Calculated properties

crystal  space group  method  formation energy [eV per atom]
TiTaSiGe  Pmmm  PET-OMAD-S (machine-learned potential)  -0.4